Calculated properties

compound, system, theory, remark, result
Sc + Sr system (two neutral atoms in free space), "lowest state identified, spin-unrestricted SCF", scalar-relativistic r2SCAN, -, 2M_S at R = 0.7 Å 3; 2M_S at R = 0.8 Å 3; 2M_S at R = 0.9 Å 3; 2M_S at R = 1 Å 3; 2M_S at R = 1.1 Å 5; 2M_S at R = 1.2 Å 3
an isolated pair of neutral Fe and Br atoms, "lowest electronic state found, spin-unrestricted", scalar-relativistic LDA, unlike r2SCAN's, 2M_S at R = 0.4 Å 1
Si + S system (two neutral atoms in free space), "lowest state identified, spin-unrestricted SCF", scalar-relativistic r2SCAN, -, 2M_S at R = 0.4 Å 2; 2M_S at R = 0.45 Å 2; 2M_S at R = 0.5 Å 2; 2M_S at R = 0.6 Å 0.00; 2M_S at R = 0.7 Å 0.00; 2M_S at R = 0.8 Å 0.00
Mn + Nb system (two neutral atoms in free space), "lowest state identified, spin-unrestricted SCF", scalar-relativistic r2SCAN, -, 2M_S at R = 0.6 Å 2; 2M_S at R = 0.7 Å 0.00; 2M_S at R = 0.8 Å 0.00; 2M_S at R = 0.9 Å 0.00; 2M_S at R = 1 Å 0.00; 2M_S at R = 1.1 Å 0.00
isolated Sr⁰–Sr⁰ atom pair, "lowest state identified, spin-unrestricted SCF", scalar-relativistic LDA, unlike r2SCAN's, 2M_S at R = 3 Å 2
As + Y system (two neutral atoms in free space), "lowest state identified, spin-unrestricted SCF", scalar-relativistic ωB97M-V, unlike r2SCAN's, 2M_S at R = 1.4 Å 0.00
an isolated pair of neutral Cl and Co atoms, "lowest electronic state found, spin-unrestricted", scalar-relativistic r2SCAN, -, 2M_S at R = 1.1 Å 2; 2M_S at R = 1.2 Å 2; 2M_S at R = 1.3 Å 2; 2M_S at R = 1.4 Å 2; 2M_S at R = 1.5 Å 2; 2M_S at R = 1.6 Å 2
Ar + Re system (two neutral atoms in free space), "lowest state identified, spin-unrestricted SCF", scalar-relativistic MP2, unlike r2SCAN's, 2M_S at R = 0.9 Å 1; 2M_S at R = 1.8 Å 5
Be + Ru system (two neutral atoms in free space), "lowest state identified, spin-unrestricted SCF", scalar-relativistic MP2, unlike r2SCAN's, 2M_S at R = 1.1 Å 0.00
an isolated pair of neutral Nb and Tc atoms, "lowest electronic state found, spin-unrestricted", scalar-relativistic CCSD(T), unlike r2SCAN's, 2M_S at R = 0.45 Å 0.00; 2M_S at R = 0.5 Å 0.00; 2M_S at R = 0.6 Å 0.00; 2M_S at R = 0.7 Å 0.00
isolated Ar⁰–Ar⁰ atom pair, "lowest state identified, spin-unrestricted SCF", scalar-relativistic r2SCAN, -, 2M_S at R = 3.25 Å 0.00
an isolated pair of neutral Ge and Tl atoms, "lowest electronic state found, spin-unrestricted", scalar-relativistic r2SCAN, -, 2M_S at R = 1.5 Å 1; 2M_S at R = 1.6 Å 1; 2M_S at R = 1.8 Å 1; 2M_S at R = 2 Å 3; 2M_S at R = 2.2 Å 3; 2M_S at R = 2.4 Å 3